Relaxed structures from a DFT study of Sn on Ga's site at the Ga core of the perfect 60° dislocation in GaAs (F-43m)

They can include metastable forms and reference structures, such as a clean host or a free molecule. Learned potentials proposed many of the starting structures, and made any amorphous part.

The defect in the dipole's cell (As288Ga287Sn, charge +1), relaxed in r2SCAN:
576
Lattice="18.9511 -19.7375 -0.8986 22.6495 19.7375 0.508 0 0 16.0337" pbc="T T T"
As 24.802 -0.441 -0.237
As 23.015 -3.712 0.013
Ga 18.338 -2.88 -0.001
Ga 25.318 -2.876 0.012
Ga 23.182 -6.175 0.142
As 16.102 -3.754 0.086
As 20.653 -16.858 0.21
Ga 23.034 -16.025 0.207
As 23.194 -13.558 0.237
As 25.609 -10.278 0.231
Ga 20.933 -9.452 0.223
As 20.876 -6.992 0.164
As 27.956 -6.929 0.207
Ga 16.272 -6.192 0.224
As 30.33 -3.452 0.183
Ga 16.149 -16.023 0.267
As 16.285 -13.573 0.327
Ga 25.558 -12.769 0.252
Ga 18.591 -12.735 0.266
As 18.629 -10.282 0.267
Ga 27.954 -9.45 0.271
Ga 30.298 -6.015 0.272
Ga 14.076 -9.473 0.386
As 14.015 -7.053 0.391
Ga 11.646 -3.017 0.418
As 11.139 -0.643 0.386
As 11.79 -10.279 0.512
Ga 32.86 -2.812 0.48
Ga 9.476 -6.366 0.622
As 33.593 -0.391 0.629
As 7.162 -7.045 0.727
As 9.472 -3.985 0.746
As 40.434 -0.436 0.664
Ga 35.993 0.459 0.682
As 36.481 2.881 0.83
Ga 5.171 -2.855 0.877
Ga 1.208 0.445 1.049
Ga 32.147 4.009 0.979
Ga 34.454 7.057 0.958
As 5.712 -0.44 1.074
Ga 8.138 0.329 1.068
As 8.826 2.741 1.139
As 29.886 3.21 1.147
As 32.133 6.389 1.057
Ga 27.555 7.085 1.24
Ga 29.813 10.288 1.165
Ga 11.359 3.445 1.265
As 11.317 5.997 1.25
Ga 13.652 6.915 1.326
As 13.658 9.438 1.275
As 27.521 9.502 1.258
Ga 16.001 10.262 1.349
Ga 25.331 13.591 1.341
Ga 25.436 3.75 1.409
As 18.405 6.15 1.407
As 25.311 6.193 1.353
Ga 20.709 6.982 1.403
As 20.668 9.443 1.376
Ga 22.971 10.282 1.352
As 23.027 12.738 1.381
As 16.063 12.753 1.353
Ga 18.423 13.551 1.398
As 25.503 16.042 1.421
As 14.447 -0.546 1.544
As 16.253 2.832 1.461
As 23.207 2.861 1.503
Ga 18.553 3.684 1.49
As 18.622 16.018 1.46
Ga 21 16.864 1.468
As 21.361 -0.442 1.749
Ga 16.675 0.384 1.667
Ga 23.613 0.423 1.731
As 28.206 -0.399 1.761
Ga 30.1 0.971 1.899
As 19.521 -3.717 2.025
Ga 21.795 -2.882 1.987
As 26.602 -3.664 2.065
Ga 14.935 -2.929 2.072
Ga 28.954 -2.805 2.125
Ga 19.551 -16.017 2.223
Ga 22.047 -12.733 2.242
As 22.097 -10.268 2.23
Ga 24.427 -9.457 2.226
As 17.424 -7.011 2.228
As 24.39 -6.98 2.162
Ga 19.702 -6.171 2.16
Ga 26.716 -6.147 2.188
As 17.212 -16.878 2.26
As 19.717 -13.561 2.263
Ga 15.195 -12.718 2.346
As 29.119 -10.325 2.295
Ga 17.491 -9.455 2.277
As 31.475 -6.898 2.309
As 15.205 -10.287 2.376
Ga 12.874 -6.261 2.413
As 12.751 -3.85 2.401
Ga 10.643 -9.514 2.54
Ga 33.852 -6.142 2.454
As 34.013 -3.65 2.506
As 10.616 -7.118 2.599
Ga 36.454 -2.871 2.571
As 36.985 -0.438 2.691
Ga 39.374 0.427 2.68
Ga 6.074 -6.204 2.756
Ga 8.462 -3.094 2.793
Sn 32.532 0.704 2.76
As 6.159 -3.774 2.856
Ga 35.516 3.807 2.861
As 35.548 6.226 2.944
As 2.276 -0.415 3.047
As 33.184 3.202 2.992
As 9.051 -0.728 3.094
Ga 4.655 0.437 3.077
As 5.21 2.863 3.108
Ga 7.658 3.618 3.138
Ga 30.994 7.13 3.092
As 30.966 9.528 3.148
Ga 28.736 3.937 3.202
As 7.763 6.109 3.162
As 28.713 6.337 3.235
Ga 10.142 6.882 3.234
As 12.669 2.702 3.307
As 24.111 9.459 3.348
Ga 12.487 10.305 3.259
Ga 26.391 10.311 3.28
As 26.425 12.745 3.329
Ga 13.147 0.232 3.426
As 26.588 2.919 3.424
Ga 14.988 3.632 3.422
As 14.879 6.118 3.354
As 21.881 6.16 3.412
Ga 17.205 6.961 3.397
Ga 24.157 7.011 3.363
As 17.18 9.439 3.362
Ga 19.507 10.26 3.381
As 19.571 12.727 3.399
Ga 21.9 13.563 3.395
Ga 24.435 16.891 3.441
As 19.764 2.856 3.52
Ga 22.035 3.705 3.492
As 22.098 16.022 3.461
As 17.898 -0.448 3.719
Ga 20.156 0.41 3.712
Ga 27.028 0.508 3.74
As 24.816 -0.435 3.781
As 23.017 -3.71 4.021
Ga 18.338 -2.88 4.007
Ga 25.32 -2.873 4.026
As 16.102 -3.754 4.095
As 20.653 -16.858 4.22
Ga 23.034 -16.025 4.216
As 23.194 -13.558 4.245
As 25.608 -10.278 4.24
Ga 20.933 -9.451 4.232
As 20.877 -6.991 4.172
As 27.955 -6.929 4.217
Ga 16.272 -6.193 4.232
Ga 23.183 -6.174 4.151
As 30.328 -3.454 4.208
Ga 16.146 -16.025 4.28
As 16.284 -13.574 4.337
Ga 25.558 -12.77 4.261
Ga 18.59 -12.735 4.275
As 18.629 -10.282 4.276
Ga 27.954 -9.45 4.28
Ga 30.297 -6.017 4.285
Ga 14.075 -9.474 4.396
As 14.015 -7.054 4.4
Ga 11.646 -3.017 4.427
As 11.139 -0.643 4.394
As 11.789 -10.281 4.521
Ga 32.856 -2.808 4.513
Ga 9.476 -6.366 4.631
As 7.162 -7.044 4.735
As 40.435 -0.437 4.676
Ga 35.97 0.462 4.713
As 9.472 -3.985 4.755
Ga 5.171 -2.855 4.886
As 33.556 -0.387 4.853
As 36.477 2.881 4.855
Ga 34.453 7.053 4.974
As 5.712 -0.44 5.083
Ga 8.138 0.329 5.077
Ga 1.209 0.445 5.058
As 8.826 2.741 5.147
Ga 32.119 4.004 5.065
As 32.133 6.385 5.076
As 29.901 3.11 5.159
Ga 29.813 10.288 5.176
Ga 11.359 3.445 5.274
As 11.317 5.997 5.259
Ga 13.652 6.915 5.335
Ga 27.554 7.09 5.26
As 13.658 9.438 5.285
As 27.52 9.506 5.27
Ga 25.436 3.749 5.426
As 18.405 6.15 5.415
As 25.311 6.192 5.363
Ga 20.709 6.982 5.412
As 20.668 9.443 5.385
Ga 16.002 10.262 5.357
Ga 22.971 10.282 5.361
As 23.027 12.738 5.39
As 16.064 12.752 5.364
Ga 18.424 13.55 5.406
Ga 25.331 13.59 5.35
As 25.503 16.041 5.43
As 16.253 2.832 5.47
As 23.206 2.86 5.513
Ga 18.553 3.684 5.499
As 18.622 16.017 5.468
Ga 21 16.864 5.475
As 14.447 -0.546 5.552
Ga 16.675 0.384 5.675
Ga 23.613 0.422 5.742
As 21.361 -0.443 5.758
As 28.272 -0.359 5.785
As 19.521 -3.718 6.033
Ga 21.795 -2.883 5.995
As 26.603 -3.66 6.074
Ga 14.934 -2.929 6.081
Ga 28.943 -2.778 6.141
Ga 30.253 0.91 6.102
Ga 19.549 -16.018 6.232
As 22.097 -10.268 6.238
Ga 24.427 -9.456 6.234
As 17.424 -7.012 6.237
As 24.39 -6.979 6.171
Ga 19.702 -6.171 6.168
Ga 26.716 -6.143 6.198
As 17.211 -16.88 6.271
As 19.716 -13.561 6.272
Ga 22.047 -12.733 6.25
As 29.119 -10.325 6.304
Ga 17.489 -9.457 6.286
As 31.476 -6.898 6.32
Ga 15.19 -12.722 6.357
As 15.204 -10.29 6.385
Ga 12.873 -6.261 6.422
As 12.751 -3.85 6.41
Ga 10.642 -9.515 6.55
Ga 33.854 -6.143 6.467
As 34.016 -3.656 6.527
As 10.616 -7.119 6.608
Ga 36.456 -2.871 6.579
As 36.984 -0.439 6.709
Ga 39.37 0.425 6.69
Ga 6.074 -6.204 6.764
Ga 8.462 -3.094 6.801
Ga 32.551 0.747 6.84
As 6.159 -3.774 6.865
Ga 35.473 3.801 6.881
As 33.181 3.093 7.003
As 35.546 6.22 6.956
As 9.051 -0.728 7.103
As 2.275 -0.415 7.056
Ga 4.655 0.437 7.085
As 5.21 2.864 7.116
Ga 7.658 3.618 7.146
Ga 30.992 7.132 7.107
Ga 28.754 3.912 7.184
As 7.763 6.109 7.171
As 28.717 6.318 7.238
Ga 10.142 6.883 7.243
As 30.965 9.529 7.159
As 12.669 2.702 7.316
Ga 12.487 10.306 7.269
Ga 26.391 10.312 7.291
As 26.425 12.746 7.339
Ga 13.147 0.231 7.434
As 26.595 2.916 7.432
Ga 14.988 3.632 7.431
As 14.879 6.118 7.363
As 21.881 6.16 7.421
Ga 17.205 6.962 7.406
Ga 24.156 7.011 7.371
As 17.179 9.439 7.37
As 24.111 9.459 7.357
Ga 19.507 10.261 7.389
As 19.571 12.728 7.408
Ga 21.9 13.564 7.404
Ga 24.434 16.891 7.449
As 19.764 2.856 7.528
Ga 22.034 3.705 7.501
As 22.097 16.022 7.47
As 17.898 -0.448 7.727
Ga 20.156 0.41 7.721
Ga 27.035 0.5 7.736
As 24.819 -0.435 7.787
As 23.015 -3.71 8.03
Ga 18.337 -2.881 8.015
Ga 25.318 -2.872 8.034
As 16.102 -3.754 8.103
As 20.653 -16.859 8.228
Ga 23.034 -16.025 8.224
As 25.609 -10.277 8.249
Ga 20.932 -9.452 8.24
As 20.876 -6.992 8.181
As 27.958 -6.925 8.225
Ga 16.271 -6.193 8.241
Ga 23.182 -6.174 8.159
As 30.334 -3.441 8.21
Ga 16.134 -16.03 8.288
As 16.282 -13.578 8.345
As 23.194 -13.558 8.254
Ga 25.558 -12.769 8.269
Ga 18.587 -12.737 8.284
As 18.628 -10.283 8.284
Ga 27.955 -9.447 8.289
Ga 30.298 -6.002 8.292
Ga 14.073 -9.475 8.404
As 14.014 -7.055 8.408
Ga 11.646 -3.017 8.435
As 11.139 -0.643 8.403
As 11.788 -10.283 8.53
Ga 32.868 -2.747 8.517
Ga 9.475 -6.367 8.64
As 7.162 -7.044 8.745
As 40.434 -0.438 8.685
Ga 35.92 0.451 8.717
As 9.471 -3.985 8.763
As 33.508 -0.324 8.769
Ga 5.171 -2.855 8.894
As 36.469 2.871 8.859
Ga 32.137 3.98 9.037
Ga 34.448 7.051 8.982
As 5.713 -0.44 9.091
Ga 8.139 0.33 9.085
Ga 1.207 0.444 9.066
As 32.134 6.366 9.081
As 8.826 2.742 9.156
As 29.905 3.111 9.162
Ga 29.812 10.288 9.185
Ga 11.36 3.445 9.282
As 11.317 5.997 9.268
Ga 13.652 6.916 9.344
Ga 27.559 7.08 9.261
As 13.658 9.438 9.293
As 27.522 9.499 9.277
Ga 25.439 3.748 9.429
As 18.404 6.149 9.423
As 25.312 6.191 9.37
Ga 20.708 6.982 9.42
As 20.668 9.443 9.393
Ga 16.002 10.262 9.367
Ga 22.971 10.283 9.368
As 23.027 12.739 9.398
As 16.065 12.751 9.375
Ga 18.424 13.552 9.415
Ga 25.33 13.592 9.358
As 25.503 16.043 9.438
As 16.252 2.831 9.478
As 23.208 2.861 9.52
Ga 18.552 3.684 9.507
As 18.622 16.018 9.479
Ga 20.999 16.863 9.484
As 14.446 -0.546 9.56
Ga 16.674 0.384 9.683
Ga 23.614 0.422 9.747
As 21.362 -0.442 9.765
As 28.273 -0.359 9.787
As 19.52 -3.718 10.042
Ga 21.794 -2.882 10.003
As 26.603 -3.66 10.081
Ga 14.934 -2.93 10.089
Ga 28.943 -2.774 10.139
Ga 30.265 0.903 10.086
Ga 19.546 -16.019 10.24
As 22.096 -10.268 10.246
Ga 24.426 -9.456 10.242
As 17.424 -7.013 10.245
As 24.39 -6.979 10.179
Ga 19.701 -6.172 10.177
Ga 26.716 -6.141 10.204
As 17.208 -16.881 10.277
As 19.715 -13.562 10.28
Ga 22.046 -12.733 10.258
As 29.12 -10.323 10.311
Ga 17.488 -9.457 10.293
As 31.476 -6.893 10.325
Ga 15.187 -12.724 10.363
As 15.203 -10.292 10.393
Ga 12.873 -6.262 10.43
As 12.751 -3.851 10.418
Ga 33.852 -6.13 10.471
As 34.014 -3.641 10.523
Ga 10.641 -9.515 10.557
As 10.615 -7.119 10.616
Ga 36.451 -2.864 10.588
As 36.974 -0.433 10.706
Ga 39.361 0.424 10.696
Ga 6.073 -6.202 10.772
Ga 8.461 -3.094 10.81
Ga 32.567 0.734 10.805
As 6.158 -3.773 10.873
Ga 35.468 3.796 10.881
As 33.176 3.088 11.002
As 35.544 6.216 10.962
As 9.05 -0.727 11.112
As 2.278 -0.415 11.063
Ga 4.656 0.437 11.093
As 5.211 2.864 11.124
Ga 30.996 7.123 11.107
Ga 7.659 3.618 11.155
Ga 28.756 3.908 11.18
As 7.763 6.11 11.179
As 28.719 6.314 11.245
As 30.966 9.522 11.165
As 12.669 2.701 11.324
Ga 10.142 6.884 11.251
Ga 12.488 10.311 11.276
Ga 26.39 10.312 11.294
As 26.424 12.746 11.345
Ga 13.148 0.231 11.442
As 26.595 2.916 11.437
Ga 14.988 3.632 11.439
As 14.879 6.118 11.371
As 21.88 6.161 11.428
Ga 17.206 6.96 11.414
Ga 24.156 7.011 11.377
As 17.181 9.437 11.378
As 24.111 9.459 11.365
Ga 19.508 10.26 11.398
As 19.572 12.727 11.416
Ga 21.901 13.563 11.412
As 19.763 2.856 11.536
Ga 22.034 3.706 11.506
As 22.098 16.021 11.477
Ga 24.435 16.891 11.458
As 17.897 -0.448 11.735
Ga 20.154 0.41 11.726
Ga 27.035 0.501 11.733
As 24.819 -0.435 11.794
As 23.015 -3.711 12.037
Ga 18.337 -2.881 12.023
Ga 25.317 -2.872 12.038
As 16.102 -3.755 12.111
As 20.654 -16.858 12.235
Ga 23.034 -16.025 12.232
Ga 20.932 -9.452 12.248
As 20.876 -6.992 12.189
As 27.958 -6.925 12.232
Ga 16.271 -6.193 12.249
Ga 23.182 -6.174 12.167
As 30.334 -3.441 12.213
Ga 16.134 -16.029 12.294
As 23.195 -13.558 12.262
Ga 25.559 -12.769 12.277
Ga 18.587 -12.737 12.291
As 18.628 -10.283 12.292
As 25.609 -10.277 12.256
Ga 27.955 -9.447 12.296
Ga 30.298 -6.002 12.297
As 16.282 -13.577 12.352
Ga 14.073 -9.476 12.412
As 14.014 -7.055 12.416
Ga 11.646 -3.017 12.443
As 11.14 -0.643 12.41
As 11.788 -10.283 12.537
Ga 32.867 -2.747 12.517
Ga 9.475 -6.366 12.647
As 40.44 -0.438 12.685
Ga 35.92 0.451 12.718
As 7.162 -7.043 12.751
As 9.472 -3.985 12.771
As 33.504 -0.322 12.756
Ga 5.17 -2.855 12.903
As 36.469 2.871 12.863
Ga 32.14 3.978 13.033
Ga 34.449 7.052 12.985
As 5.711 -0.44 13.1
Ga 8.137 0.329 13.094
Ga 1.21 0.444 13.072
As 32.135 6.364 13.087
As 8.826 2.741 13.164
As 29.906 3.112 13.168
Ga 29.812 10.289 13.188
Ga 11.359 3.445 13.29
As 11.317 5.997 13.276
Ga 27.555 7.087 13.26
As 13.658 9.438 13.3
As 27.52 9.504 13.282
Ga 25.436 3.749 13.43
As 18.405 6.15 13.432
As 25.311 6.192 13.377
Ga 13.652 6.916 13.352
Ga 20.708 6.982 13.428
As 20.668 9.443 13.402
Ga 16.002 10.261 13.372
Ga 22.971 10.282 13.377
As 23.027 12.739 13.407
As 16.066 12.75 13.375
Ga 18.424 13.551 13.422
Ga 25.33 13.591 13.367
As 25.503 16.042 13.447
As 16.253 2.832 13.487
As 23.206 2.861 13.526
Ga 18.553 3.684 13.515
As 18.623 16.017 13.482
Ga 21 16.863 13.492
As 14.447 -0.546 13.569
Ga 16.675 0.384 13.692
Ga 23.607 0.422 13.748
As 21.357 -0.444 13.772
As 28.268 -0.362 13.791
Ga 21.794 -2.883 14.011
As 19.52 -3.718 14.05
As 26.601 -3.662 14.087
Ga 14.935 -2.929 14.098
Ga 28.941 -2.778 14.138
Ga 30.254 0.905 14.09
Ga 19.551 -16.018 14.247
As 24.39 -6.98 14.187
Ga 19.701 -6.172 14.185
Ga 26.716 -6.144 14.211
As 17.213 -16.879 14.282
As 19.717 -13.561 14.288
Ga 22.047 -12.733 14.266
As 22.097 -10.268 14.255
As 29.119 -10.324 14.319
Ga 17.489 -9.457 14.301
Ga 24.427 -9.456 14.25
As 17.424 -7.013 14.253
As 31.476 -6.897 14.331
Ga 15.19 -12.723 14.37
As 15.203 -10.291 14.401
Ga 12.873 -6.261 14.438
As 12.751 -3.85 14.426
Ga 33.855 -6.142 14.473
As 34.02 -3.656 14.516
Ga 10.642 -9.514 14.564
As 10.616 -7.118 14.624
Ga 36.459 -2.871 14.594
As 36.996 -0.439 14.696
Ga 39.378 0.425 14.696
Ga 6.074 -6.204 14.781
Ga 8.462 -3.094 14.818
Ga 32.566 0.736 14.788
As 6.159 -3.774 14.882
Ga 35.473 3.8 14.881
As 33.181 3.085 15.004
As 35.545 6.219 14.968
As 9.051 -0.728 15.12
As 2.275 -0.415 15.072
Ga 4.654 0.437 15.102
As 5.21 2.864 15.133
Ga 30.993 7.132 15.105
Ga 7.658 3.618 15.163
Ga 28.737 3.927 15.162
As 7.763 6.109 15.187
As 28.714 6.329 15.247
As 30.965 9.529 15.17
As 12.669 2.702 15.333
Ga 10.142 6.883 15.259
Ga 12.488 10.307 15.283
Ga 26.391 10.311 15.304
As 26.589 2.918 15.443
Ga 14.988 3.632 15.448
As 14.879 6.118 15.379
As 21.881 6.161 15.437
Ga 17.205 6.962 15.423
Ga 24.157 7.011 15.385
As 17.179 9.44 15.387
As 24.111 9.459 15.373
Ga 19.507 10.261 15.406
As 19.571 12.728 15.424
As 26.425 12.745 15.354
Ga 21.9 13.564 15.421
Ga 13.147 0.232 15.451
As 19.764 2.856 15.545
Ga 22.035 3.705 15.516
As 22.097 16.022 15.487
Ga 24.434 16.891 15.466
As 17.899 -0.447 15.744
Ga 20.156 0.41 15.737
Ga 27.009 0.5 15.719
